Computed values

Crystal & Symmetry & Case & Method & Result \\
\hline
trigonal HfAsI & No. 156 & under biaxial strain of +1% in the (0001) plane & HSE06 & calculated bandgap energy 2.08 eV \\
orthorhombic ordered PtGe0.5Si0.5 & No. 26 & - & PBE & average DOS within approximately ±0.2 eV of the Fermi level 0.231 states/eV per atom \\